First-principles data

1. orthorhombic (Pca2_1) ZrO$_2$(001) ferroelectric capacitor with Ta(110) electrodes at zero bias, 8 cation planes thick, bcc Ta strained to fit the film, abrupt single-domain model, polarization counted from cubic fluorite: LDA on r2SCAN+rVV10 geometries (remark: the same calculation in HSE06 missed its lab check) electron barrier height for polarization directed away from the interface 0.75 eV, E$_C$ − E$_F$ at the interface that the polarisation points towards 1.16 eV
2. a shorted capacitor of polar (Pca21) Hf0.5Zr0.5O2 (001) between W(110) electrodes, 8 cation planes thick, ordered alloy, bcc W strained to fit the film, abrupt single-domain model, polarization counted from cubic fluorite, with Nb in place of the metal of the electrode's first plane at its top interface, polarized away from the top interface: PBEsol with a finer k-mesh on r2SCAN+rVV10 geometries (remark: the same calculation in HSE06 missed its lab check) electron barrier height for polarization directed away from the interface 0.95 eV, E$_C$ − E$_F$ at the interface that the polarisation points towards 1.76 eV, hole injection barrier at the electrode from which the polarization points away 3.11 eV, E$_F$ − E$_V$ at the interface that the polarisation points towards 2.30 eV
3. a shorted capacitor of wurtzite Al0.86B0.14N (0001) between N-ended VN(111) electrodes, 8 cation planes thick, ordered alloy with zigzag chains of the rarer cation, rock-salt VN strained to fit the film, single domain: HSE06 band edges on the r2SCAN+rVV10 line-up (remark: this method missed its lab check; an electrode reconstructed; an interface reacted; sensitive to spin) electron barrier height for polarization directed away from the interface 3.89 eV, E$_C$ − E$_F$ at the interface that the polarisation points towards 3.71 eV, hole injection barrier at the electrode from which the polarization points away 2.02 eV, E$_F$ − E$_V$ at the interface that the polarisation points towards 2.19 eV
4. short-circuited metal-insulator-metal stack (metal: Pt(111), insulator: wurtzite AlN(0001)), 8 cation planes thick, fcc Pt strained to fit the film, abrupt single-domain model, with 1/3 N removed and 1/3 O added for each outermost cation at its top interface, polarized toward the top interface: HSE06 band edges on the r2SCAN+rVV10 line-up (remark: this method missed its lab check; an electrode reconstructed) electron barrier height for polarization directed away from the interface 3.57 eV, E$_C$ − E$_F$ at the interface that the polarisation points towards 2.76 eV, hole injection barrier at the electrode from which the polarization points away 2.07 eV, E$_F$ − E$_V$ at the interface that the polarisation points towards 2.88 eV